First-principles data

H diffusion along the (10-11)[1-210] symmetric tilt grain boundary in hcp Ti by PBEsol (remark: the same calculation in r2SCAN missed its lab check) -> excess energy of H on a substitutional site over the most favorable H configuration there 1.15 eV, relative stability of the H interstitial (energy above the lowest-energy H state there) 0.00 eV